Computed values

orthorhombic Gd3MoO7(011) surface (P212121), a half layer of O termination above 2 O, O, 3 O, 2 Gd, Gd2Mo2, 2 Gd, 3 O, O, 2 O, 2 O and O, from the bulk band edges; HSE; electron affinity (EA) 3.33 eV
tetragonal LiGeBO4 (I-4), H_i center, at the defect's most favorable μ limit; r2SCAN with HSE06 band edges; energy of formation for net charge +1 with the electron chemical potential at the VBM -2.21 eV; energy of formation for net charge 0 with the electron chemical potential at the VBM 3.03 eV; energy of formation for net charge -1 with the electron chemical potential at the VBM 7.22 eV